Within DFT (LDA), wurtzite GaN with Ca on 8.33% of the cation sites and Zr on 8.33% of the cation sites ((0001) film at -2% biaxial strain, one quasi-random Ga40Ca4Zr4N48 cell) (remark: not checked against measurements) is found to have a k_t² of 1.7 %. wurtzite ZnO alloyed with Mg at 50% of the cation sites ((0001) growth plane, 0% biaxial strain, disorder represented by a single quasi-random Zn24Mg24O48 supercell) was studied in DFT (PBEsol) (remark: not checked against measurements), where its k_t² equals 14.4 %. wurtzite-type AlN with magnesium substituted on 16.7% and titanium on 16.7% of the cation sites ((0001) growth plane, -2% biaxial strain, disorder represented by a single quasi-random Al32Mg8Ti8N48 supercell) was studied in DFT (PBEsol) (remark: the same calculation in r2SCAN+rVV10 missed its lab check), where its k_t² equals 6.0 %. Within hybrid DFT (HSE06), wurtzite-type AlN with gallium substituted on 16.7% and lanthanum on 16.7% of the cation sites (fully relaxed Al32Ga8La8N48 supercell, one special quasi-random structure) (remark: the same calculation in r2SCAN+rVV10 missed its lab check) is found to have a k_t² of 3.6 %. Within r2SCAN+rVV10, wurtzite ZnO with Ga on 4.17% of the cation sites and compensating vacancies on 2.08% of the cation sites (stress-free, one quasi-random Zn45Ga2O48 cell) (remark: not checked against measurements) is found to have a k_t² of 8.4 %. Within DFT (PBEsol), wurtzite-type GaN with calcium substituted on 16.7% and tin on 16.7% of the cation sites (fully relaxed Ga32Ca8Sn8N48 supercell, one special quasi-random structure) (remark: not checked against measurements; the gap is narrow, which makes responses unsure) is found to have a k_t² of 3.9 %. wurtzite AlN alloyed with Gd at 16.7% of the cation sites ((0001) growth plane, +3% biaxial strain, disorder represented by a single quasi-random Al40Gd8N48 supercell) was studied in DFT (LDA) (remark: the same calculation in r2SCAN+rVV10 missed its lab check), where its k_t² equals 17.8 %. wurtzite AlN alloyed with Ga at 83.3% of the cation sites (fully relaxed Ga40Al8N48 supercell, one special quasi-random structure) was studied in r2SCAN+rVV10 (remark: this method missed its lab check), where its k_t² equals 2.0 %. Within r2SCAN+rVV10, wurtzite-type AlN with calcium substituted on 16.7% and titanium on 16.7% of the cation sites ((0001) growth plane, -1% biaxial strain, disorder represented by a single quasi-random Al32Ca8Ti8N48 supercell) (remark: this method missed its lab check) is found to have a k_t² of 5.6 %. wurtzite Al0.67Sc0.33N alloyed with Y at 4.17% of the cation sites (fully relaxed Al30Sc16Y2N48 supercell, one special quasi-random structure) was studied in hybrid DFT (HSE06) (remark: the same calculation in r2SCAN+rVV10 missed its lab check), where its k_t² equals 23.1 %. Be-doped wurtzite AlN with 18.8% cation substitution and compensating N vacancies on 6.25% of N sites (fully relaxed Al39Be9N45 supercell, one special quasi-random structure) was studied in hybrid DFT (HSE06) (remark: the same calculation in r2SCAN+rVV10 missed its lab check), where its k_t² equals 7.0 %. wurtzite AlN with La on 33.3% of the cation sites ((0001) film at 0% biaxial strain, one quasi-random Al32La16N48 cell) was studied in DFT (PBEsol) (remark: the same calculation in r2SCAN+rVV10 missed its lab check), where its k_t² equals 4.3 %.